With DD-r²SCAN, we obtain for Zr on Hf's site next to interstitial H in monoclinic HfO2 in P21/c (net spin 1 μB at charge 0 and 0 μB at charge -1, in a metastable form at charge 0) (remark: one charge is never the lowest (negative U); the host also self-traps holes; such values missed their lab check) an E$_{em}$ for hole capture at q = -1 (vertical, if radiative) of 1.38 eV and a vertical hole photoionization energy of the defect in charge state 0 of 5.23 eV.